DFT results

rhombohedral CsGeCl3 (#160)
functional: DFT-r2SCAN
cost of alternating chains (X) in r2SCAN: 0.28 eV/Å²
cost of alternating along a chain (X) in r2SCAN: 7.1 eV/Å²
least force constant against tilts in r2SCAN: 0.34 eV/Å² for each anion that moves